* c-indium oxide, Mg substituting for In complexed with Ti substituting for In (Mg_In–Ti_In), lowest-energy configuration for each charge state: DFT-HSE06 (remark: not checked against measurements) change in formation energy at a hydrostatic volume change of -1.5% (charge 0) -204 meV, change in formation energy at a hydrostatic volume change of +1.5% (charge 0) 190 meV, change in formation energy at -2% biaxial strain in the (001) plane in the most favourable orientation (charge 0) -306 meV, change in formation energy at +2% biaxial strain in the (001) plane in the most favourable orientation (charge 0) 234 meV, change in formation energy at -1% strain under uniaxial stress along [110] in the most favourable orientation (charge 0) -58 meV, change in formation energy at +1% strain under uniaxial stress along [110] in the most favourable orientation (charge 0) 37 meV
* C-type yttrium oxide, Hf substituting for Y complexed with an O vacancy (Hf_Y–V_O), lowest-energy configuration for each charge state: DFT-HSE06 (remark: the supercell may bias an open shell's anisotropy; not checked against measurements) change in formation energy at a hydrostatic volume change of -1.5% (charge 0) -68 meV, change in formation energy at a hydrostatic volume change of +1.5% (charge 0) 60 meV, change in formation energy at -2% biaxial strain in the (001) plane in the most favourable orientation (charge 0) -124 meV, change in formation energy at +2% biaxial strain in the (001) plane in the most favourable orientation (charge 0) 74 meV, change in formation energy at -1% strain under uniaxial stress along [110] in the most favourable orientation (charge 0) -43 meV, change in formation energy at +1% strain under uniaxial stress along [110] in the most favourable orientation (charge 0) -10 meV
* alpha-Al2O3 in R-3c, C on Al's site next to interstitial H, in its lowest form at each charge: DFT-HSE06 (remark: not checked against measurements) change in formation energy at a hydrostatic volume change of -1.5% (charge 0) 40 meV, change in formation energy at a hydrostatic volume change of +1.5% (charge 0) -46 meV, change in formation energy at -2% biaxial strain in the (001) plane (charge 0) -329 meV, change in formation energy at +2% biaxial strain in the (001) plane (charge 0) 265 meV, change in formation energy at -1% strain under uniaxial stress along [100] in the most favourable orientation (charge 0) -54 meV, change in formation energy at +1% strain under uniaxial stress along [100] in the most favourable orientation (charge 0) 49 meV
* wurtzite AlN in P63mc, Hf on Al's site next to S on N's site, in its lowest form at each charge: DFT-HSE06 (remark: not checked against measurements) change in formation energy at a hydrostatic volume change of -1.5% (charge +1, Fermi level at the valence band top) 414 meV, change in formation energy at a hydrostatic volume change of +1.5% (charge +1, Fermi level at the valence band top) -401 meV, change in formation energy at -2% biaxial strain in the (001) plane (charge +1, Fermi level at the valence band top) 795 meV, change in formation energy at +2% biaxial strain in the (001) plane (charge +1, Fermi level at the valence band top) -744 meV, change in formation energy at -1% strain under uniaxial stress along [100] in the most favourable orientation (charge +1, Fermi level at the valence band top) 116 meV, change in formation energy at +1% strain under uniaxial stress along [100] in the most favourable orientation (charge +1, Fermi level at the valence band top) -156 meV
* germanium-I, B at a substitutional site complexed with S at a substitutional site (B_Ge–S_Ge), lowest-energy configuration for each charge state: DFT-HSE06 change in formation energy at a hydrostatic volume change of -1.5% (charge 0) -134 meV, change in formation energy at a hydrostatic volume change of +1.5% (charge 0) 125 meV, change in formation energy at -2% biaxial strain in the (001) plane in the most favourable orientation (charge 0) -298 meV, change in formation energy at +2% biaxial strain in the (001) plane in the most favourable orientation (charge 0) 135 meV, change in formation energy at -1% strain under uniaxial stress along [110] in the most favourable orientation (charge 0) -92 meV, change in formation energy at +1% strain under uniaxial stress along [110] in the most favourable orientation (charge 0) -11 meV
* zinc-blende gallium arsenide, Ir substituting for Ga (Ir_Ga), lowest-energy configuration for each charge state: DFT-HSE06 (remark: the spin is unsure) change in formation energy at a hydrostatic volume change of -1.5% (charge 0) -18 meV, change in formation energy at a hydrostatic volume change of +1.5% (charge 0) 18 meV, change in formation energy at -2% biaxial strain in the (001) plane in the most favourable orientation (charge 0) -106 meV, change in formation energy at +2% biaxial strain in the (001) plane in the most favourable orientation (charge 0) -106 meV, change in formation energy at -1% strain under uniaxial stress along [110] in the most favourable orientation (charge 0) -38 meV, change in formation energy at +1% strain under uniaxial stress along [110] in the most favourable orientation (charge 0) -26 meV
* 4H-silicon carbide, Ti substituting for Si complexed with a N interstitial defect (Ti_Si–Nᵢ), lowest-energy configuration for each charge state: DFT-HSE06 (remark: not checked against measurements) change in formation energy at a hydrostatic volume change of -1.5% (charge -1, Fermi level at the valence band top) 365 meV, change in formation energy at a hydrostatic volume change of +1.5% (charge -1, Fermi level at the valence band top) -356 meV, change in formation energy at -2% biaxial strain in the (001) plane (charge -1, Fermi level at the valence band top) 463 meV, change in formation energy at +2% biaxial strain in the (001) plane (charge -1, Fermi level at the valence band top) -644 meV, change in formation energy at -1% strain under uniaxial stress along [100] in the most favourable orientation (charge -1, Fermi level at the valence band top) -17 meV, change in formation energy at +1% strain under uniaxial stress along [100] in the most favourable orientation (charge -1, Fermi level at the valence band top) -175 meV
* HfO2 in Pca21, N on O's site next to Sc on Hf's site, in its lowest form at each charge: DFT-HSE06 (remark: not checked against measurements) change in formation energy at a hydrostatic volume change of -1.5% (charge +2, Fermi level at the valence band top) 71 meV, change in formation energy at a hydrostatic volume change of +1.5% (charge +2, Fermi level at the valence band top) -84 meV, change in formation energy at -2% biaxial strain in the (001) plane (charge +2, Fermi level at the valence band top) 158 meV, change in formation energy at +2% biaxial strain in the (001) plane (charge +2, Fermi level at the valence band top) -195 meV, change in formation energy at -1% strain under uniaxial stress along [100] (charge +2, Fermi level at the valence band top) 2 meV, change in formation energy at +1% strain under uniaxial stress along [100] (charge +2, Fermi level at the valence band top) -6 meV
* C in Fd-3m, Fe on C's site, in its lowest form at each charge: DFT-HSE06 change in formation energy at a hydrostatic volume change of -1.5% (charge +1, Fermi level at the valence band top) 355 meV, change in formation energy at a hydrostatic volume change of +1.5% (charge +1, Fermi level at the valence band top) -346 meV, change in formation energy at -2% biaxial strain in the (001) plane in the most favourable orientation (charge +1, Fermi level at the valence band top) 881 meV, change in formation energy at +2% biaxial strain in the (001) plane in the most favourable orientation (charge +1, Fermi level at the valence band top) -605 meV, change in formation energy at -1% strain under uniaxial stress along [110] in the most favourable orientation (charge +1, Fermi level at the valence band top) 231 meV, change in formation energy at +1% strain under uniaxial stress along [110] in the most favourable orientation (charge +1, Fermi level at the valence band top) -151 meV
* wurtzite GaN in P63mc, As on N's site next to Ca on Ga's site, in its lowest form at each charge: DFT-HSE06 (remark: not checked against measurements) change in formation energy at a hydrostatic volume change of -1.5% (charge +2, Fermi level at the valence band top) 467 meV, change in formation energy at a hydrostatic volume change of +1.5% (charge +2, Fermi level at the valence band top) -466 meV, change in formation energy at -2% biaxial strain in the (001) plane (charge +2, Fermi level at the valence band top) 808 meV, change in formation energy at +2% biaxial strain in the (001) plane (charge +2, Fermi level at the valence band top) -724 meV, change in formation energy at -1% strain under uniaxial stress along [100] in the most favourable orientation (charge +2, Fermi level at the valence band top) 114 meV, change in formation energy at +1% strain under uniaxial stress along [100] in the most favourable orientation (charge +2, Fermi level at the valence band top) -165 meV
* rhombohedral LaAlO3 in R-3c, Ca on La's site next to Ca on La's site, in its lowest form at each charge: DFT-HSE06 (remark: rough, as the host's stress is far from linear; the supercell may bias an open shell's anisotropy; a charge isn't stable at this strain; not checked against measurements) change in formation energy at a hydrostatic volume change of -1.5% (charge +1, Fermi level at the valence band top) -62 meV, change in formation energy at a hydrostatic volume change of +1.5% (charge +1, Fermi level at the valence band top) 51 meV, change in formation energy at +2% biaxial strain in the (001) plane (charge +1, Fermi level at the valence band top) -7 meV, change in formation energy at -1% strain under uniaxial stress along [100] in the most favourable orientation (charge +1, Fermi level at the valence band top) 61 meV, change in formation energy at +1% strain under uniaxial stress along [100] in the most favourable orientation (charge +1, Fermi level at the valence band top) 13 meV
* diamond cubic silicon, Au at a substitutional site complexed with a Mn interstitial defect (Au_Si–Mnᵢ), lowest-energy configuration for each charge state: DFT-HSE06 change in formation energy at a hydrostatic volume change of -1.5% (charge 0) 115 meV, change in formation energy at a hydrostatic volume change of +1.5% (charge 0) -113 meV, change in formation energy at -2% biaxial strain in the (001) plane in the most favourable orientation (charge 0) 98 meV, change in formation energy at +2% biaxial strain in the (001) plane in the most favourable orientation (charge 0) -309 meV, change in formation energy at -1% strain under uniaxial stress along [110] in the most favourable orientation (charge 0) -23 meV, change in formation energy at +1% strain under uniaxial stress along [110] in the most favourable orientation (charge 0) -75 meV
* zinc-blende GaSb in F-43m, Be on Ga's site next to a vacancy of Sb, in its lowest form at each charge: DFT-HSE06 (remark: not checked against measurements) change in formation energy at a hydrostatic volume change of -1.5% (charge 0) -136 meV, change in formation energy at a hydrostatic volume change of +1.5% (charge 0) 116 meV, change in formation energy at -2% biaxial strain in the (001) plane in the most favourable orientation (charge 0) -391 meV, change in formation energy at +2% biaxial strain in the (001) plane in the most favourable orientation (charge 0) 84 meV, change in formation energy at -1% strain under uniaxial stress along [110] in the most favourable orientation (charge 0) -155 meV, change in formation energy at +1% strain under uniaxial stress along [110] in the most favourable orientation (charge 0) 4 meV
* HfZrO4 in Pc, La on Zr's site next to W on Hf's site, an ordered alloy, in its lowest form at each charge: DFT-HSE06 (remark: the supercell may bias an open shell's anisotropy; not checked against measurements) change in formation energy at a hydrostatic volume change of -1.5% (charge 0) 189 meV, change in formation energy at a hydrostatic volume change of +1.5% (charge 0) -189 meV, change in formation energy at -2% biaxial strain in the (001) plane (charge 0) 324 meV, change in formation energy at +2% biaxial strain in the (001) plane (charge 0) -350 meV, change in formation energy at -1% strain under uniaxial stress along [100] (charge 0) 40 meV, change in formation energy at +1% strain under uniaxial stress along [100] (charge 0) -43 meV